Compound & Space group & Case & Theory & Remark & Result \\
\hline
ZnSe & R3m & (0001) in-plane biaxial strain of +2%, no out-of-plane cell relaxation & PBEsol & - & lowest q = 0 optical phonon frequency ν$_{opt}$ (minus sign if imaginary) 43.66 cm⁻¹ \\
Li$_{4}$AuI$_{2}$Cl & P2/m & - & r²SCAN+D3(BJ)-ATM+SOC & - & effective mass of electrons 0.28 m0 \\
ordered TiTa$_{0.5}$Nb$_{0.5}$Cu$_{4}$ & No. 12 & +2% biaxial strain in the (010) plane & r2SCAN & - & volume 13.6 Å³ per atom \\
L10 VRh & - & - & LDA & - & ΔH$_{f}$ -0.37 eV atom⁻¹ \\
Sc2In2Al3N7 & R3m & - & r²SCAN+D3(BJ)-ATM & - & volume 10.3 Å³ per atom \\
CaPdF6 & Fm-3m & - & PBEsol & without LO-TO splitting & highest optical phonon frequency at Γ 624 cm⁻¹ \\
GePb$_{9}$ & R3m & - & PBEsol & doubtful & D(E) averaged from about 0.2 eV below to about 0.2 eV above E$_{F}$ 0.297 states/eV per atom \\
MgCd$_{2}$Te$_{3}$ & Cmc2$_{1}$ & uniaxial [001] strain of -2.25%, laterally clamped & r2SCAN & - & strain energy per atom 3.768 meV/atom; uniaxial stress (tension positive) -1.558 GPa \\
Ga$_{2}$Si$_{2}$O$_{7}$ & C2/m & - & SevenNet-0 (machine-learned potential) & - & volume 10.8 Å³ per atom \\
CaAuAgGe$_{2}$ & F222 & - & PBEsol & - & volume 19.9 Å³ per atom \\
Rb$_{2}$HgSe & Fm-3m & - & GW (G0W0 from HSE06) & - & theoretical VBM–CBM gap 3.05 eV \\
VSi & P213 & on the lattice of WSi & PBEsol & - & D(E) averaged from about 0.2 eV below to about 0.2 eV above E$_{F}$ 0.558 states/eV per atom \\
InAl$_{3}$N$_{2}$As$_{2}$ & P3m1 & - & PET-MAD-S 1.6 (machine-learned potential) & - & volume 17.5 Å³ per atom \\
Rh$_{2}$Cu$_{3}$ & R-3m & in the Au$_{2}$Cu$_{3}$ lattice & r2SCAN & - & mean distance to the closest neighbouring atom 2.526 angstrom; average distance from the Rh site to its 13 nearest neighbors 2.790 angstrom \\
Ni$_{2}$CuGa & P4/mmm & - & PET-OMat-S (machine-learned potential) & without LO-TO splitting & highest optical phonon frequency at Γ 267 cm⁻¹ \\
TaSi$_{2}$C$_{3}$ & P3m1 & - & PBEsol & - & second-order elastic constant C$_{33}$ 436.2 GPa; second-order elastic constant C$_{44}$ 53.59 GPa; isotropic Poisson ratio (VRH) 0.298; longitudinal sound speed in the polycrystalline material 7.286 km/s; transverse elastic wave velocity in the polycrystal 3.911 km/s; Debye temperature (elastic) 574.7 K \\
La$_{4}$Sc$_{4}$SeS & C2/m & - & SevenNet-l3i5 (machine-learned potential) & - & lowest q = 0 optical phonon frequency ν$_{opt}$ (minus sign if imaginary) 43.90 cm⁻¹ \\
Ni2Co3Pd & P-6m2 & - & HSE06 & doubtful: the run may have ended in a false, metastable or unconverged electronic or spin state & volume 12.0 Å³ per atom \\
Na$_{3}$InI$_{2}$Cl$_{4}$ & P-1 & (001) in-plane biaxial strain of +2% & DD-r²SCANH & - & theoretical VBM–CBM gap 4.68 eV \\
Cu$_{3}$Al$_{3}$SeS$_{5}$ & P31m & - & LDA & - & formation energy referenced to the P3m1 phases of CuAlSe$_{2}$ and CuAlS$_{2}$ 14.02 meV/atom \\
Ga$_{3}$AlBN$_{5}$ & R3m & - & r2SCAN & - & lowest q = 0 optical phonon frequency ν$_{opt}$ (minus sign if imaginary) 92.08 cm⁻¹ \\
BaMg$_{2}$Bi$_{2}$ & I4/mmm & - & r2SCAN & - & lowest q = 0 optical phonon frequency ν$_{opt}$ (minus sign if imaginary) 47.38 cm⁻¹; Tr(κ$_{L}$)/3 at 300 K 1.493 W/(m·K); basal-plane (⊥ c) lattice thermal conductivity at T = 300 K 1.783 W/(m·K); isotropic average of the lattice thermal conductivity tensor at 300 K in the absence of isotopic disorder 1.571 W/(m·K) \\
CuHg$_{2}$GaSe$_{4}$ & I-4 & [110]–[001] shear strain: +0.75% & GAM & - & lowest q = 0 optical phonon frequency ν$_{opt}$ (minus sign if imaginary) 31.65 cm⁻¹ \\
Ta$_{2}$NbC$_{2}$N & Cm & - & SevenNet-l3i5 (machine-learned potential) & - & G$_{H}$ 148.9 GPa; E$_{Hill}$ 382.6 GPa; maximum zone-centre phonon frequency ω$_{max}$ of the modelled cell 652.6 cm⁻¹; formation energy referenced to the Amm2 phases of Ta$_{2}$NbN$_{3}$ and Ta$_{2}$NbC$_{3}$ 9.432 meV/atom; isotropic Poisson ratio (VRH) 0.285; longitudinal sound speed in the polycrystalline material 6.471 km/s \\